First-principles data

We ran HSE06 on r2SCAN geometries on an O atom (bonded to 1 In, 1 Ga and 1 Zn at 1.86 to 2.21 Å) in low-density a-InGaZnO4 model with ρ = 4.75 g·cm⁻³ (quenched structure 8, no defects) (remark: such values missed their lab check; a learned potential made the glass) and found that its NQCC C_Q for ¹⁷O is 6.03 MHz.